sigma-5 (310)[001] symmetric tilt grain boundary in fcc Al with H impurity, energetically preferred site, 1.01 nm² of boundary area per solute atom
functional: r²SCAN
nearest Al neighbour distance from the H solute: 1.79 Å
Voronoi volume of the H solute: 12.7 Å3